Formula, Space group, Theory, Compression modulus [GPa]
KRbAgAlF₆, "F4̄3m, cubic", LDA, 69
LaTaN₂F₂, "Cmc2₁, orthorhombic", SevenNet-l3i5 (machine-learned potential), 75
CrGeTe₂, "P3̄m1, trigonal", PET-OMat-S (machine-learned potential), 53
Mn₄CoIr₃Si₄, "Pm, monoclinic", PET-OMat-S (machine-learned potential), 156